Calculated properties

With r²SCAN, we obtain for ZnAgSc2 in Fm-3m a ΔEf of -0.33 eV atom⁻¹.

With r²SCAN, we obtain for In2Mo3O12 in C2/c a ΔEf of -1.99 eV atom⁻¹.

Calculations on Cu on Zn's site in Zn2AlVN4 in Pc with the study of a defect (r2SCAN, along one configuration coordinate) yield a defect luminescence FWHM at 300 K of 0.35 eV and a HR factor of the defect of 3.5.

Calculations on Y3Ge2Sb in Pmmn with r²SCAN yield a shear modulus of 44 GPa and a Young's modulus of 110 GPa.

Calculations on Cu9O4 in R-3m with r²SCAN yield a bulk modulus of 79 GPa.

With r2SCAN+D4, we obtain for Nb3Te2Br4 (001) in P-1 an E_surf of 0.10 J m-2.

With a learned potential, at 300 K with vibrations, on a structure that the potential relaxed and DFT didn't, we obtain for Ni2Y2O7 in Fd-3m a volume at 300 K from a machine-learned potential including vibrational effects of 10.79 Å3/atom.

With r²SCAN, we obtain for Ir2Ba7O13 in C2 a crystal density of 6.76 g/cm^3, a decomposition energy ΔEd (compound minus competing phases) of 15 meV/atom and an atomization energy per atom of 5.26 eV atom⁻¹.

Calculations on ZnCuGeO4 in P2_1/c with HSE06 yield a ΔEf of -1.36 eV atom⁻¹.

With r²SCAN, we obtain for TiS2 (titanium disulphide) in P-3m1 a ΔEf of -1.50 eV atom⁻¹. Measurements on it find a formation enthalpy of -407.1 kJ/mol, or -1.4064 eV/atom (298 K).

With r2SCAN+rVV10, we obtain for VO2F (vanadium dioxide fluoride) in Cmcm a V/N of 11.6 Å3/atom.

Calculations on AgHfF7 in P21 with HSE06 yield a calculated smallest valence-to-conduction band separation at the same k-point of 2.41 eV and a calculated SOC-corrected band gap of 2.40 eV.

Calculations on Zr2YLi7N6 in P-31m with r²SCAN yield a bulk modulus of 132 GPa.

Calculations on NaYIr4Si4 in P4/mmm with r²SCAN yield a ΔEf of -0.91 eV atom⁻¹.

With HSE06, we obtain for Li2La8Si6O26 in P3 a calculated energy gap of 4.63 eV.

Calculations on Ga2SiTe in P-4m2 with r2SCAN+rVV10 yield a shear modulus of 36 GPa and a Young's modulus of 91 GPa.

Calculations on TiZrSrBaN4 in P4mm with r²SCAN yield a ΔEf of -1.54 eV atom⁻¹.

Calculations on Cu2BiSbS4 in Pmn2_1 with HSE06 yield a calculated energy gap of 1.48 eV.

Calculations on HgMgTe2 (02-21) in R-3m with r2SCAN+rVV10 yield an E_surf of 0.28 J m-2.

With r²SCAN, we obtain for stannite HgCu2GeS4 a bulk modulus of 77 GPa.

Calculations on WCu3KS4 in P2 with r²SCAN yield a bulk modulus of 23 GPa.

With DD-RSH-CAM with spin-orbit coupling, we obtain for SnInNaTeSe6 in C2 a calculated energy gap of 1.29 eV.

Calculations on crednerite MnCuO2 with r²SCAN yield an overpotential for the oxygen evolution reaction (OER) of 0.66 V, a ΔG(OH* → O*) of 1.89 eV, a ΔG(*OH) of 0.71 eV and an unsigned offset of the step free energy ΔG(OH → O) from 1.6 eV of 0.29 eV.

Calculations on BiPtBa in P2_13 with r²SCAN yield a crystal density of 9.25 g/cm^3, an atomization energy per atom of 4.17 eV atom⁻¹ and an electronic density of states at the Fermi level N(EF) of 0.25 per eV per atom.

Calculations on the (01-12) surface of CdCN2 (cadmium carbodiimide) in R-3m with r²SCAN yield an ionisation energy of 5.01 eV.

Calculations on Cs3Ga13As10 in P42/mmc with r2SCAN, with faces that a learned potential relaxed and DFT didn't yield an energy of formation of a 5 nm nanocrystal based on surface slabs optimised with an ML potential instead of DFT of -0.287 eV atom⁻¹.

Calculations on Mn11Na4O24 in C2/m with r2SCAN+U yield a crystal density of 3.76 g/cm^3 and a decomposition energy ΔEd (compound minus competing phases) of 12 meV/atom.

With the study of adsorption in HSE06+D4 (starting from r2SCAN+rVV10's structures), we obtain for SnBeAsP (010) in I2_12_12_1 (slab: large) a ΔE_ads(CO) at the HSE06-D4 level of -1.13 eV.

Calculations on Hf15PdO32 (110) in C2 with r²SCAN yield an E_surf of 1.59 J m-2.

With r2SCAN+rVV10, we obtain for Zr2Hf23Be24Te24 in Pmm2 a crystal density of 8.29 g/cm^3, a decomposition energy ΔEd (compound minus competing phases) of 35 meV/atom, an atomization energy per atom of 5.00 eV atom⁻¹ and an electronic density of states at the Fermi level N(EF) of 0.28 per eV per atom.

Calculations on ZrHfN2IBr in P2_1/m with r²SCAN yield a shear modulus of 17 GPa and a Young's modulus of 43 GPa.

With r²SCAN, we obtain for ZnNi4Y in Cmmm a shear modulus of 68 GPa and a Young's modulus of 178 GPa.